A neutral Ag monovacancy (site 2 of 3) in Ag3Cu3Sn2 (Pm) (32-atom cell, μ_i = μ_i(pure element)) was studied in r²SCAN, where its formation energy equals 0.17 eV. Within GGA-PBE, Si5CGe4 (I-4m2) is found to have a density of states within about 0.4 eV of the Fermi level of 0.097 states/eV per atom.